First-principles data

Q: What does DFT (r2SCAN) give for ordered ZrIn0.5Al0.25Ga0.25 (#123)?
A: The average volume per atom is 20.4 Å3/atom.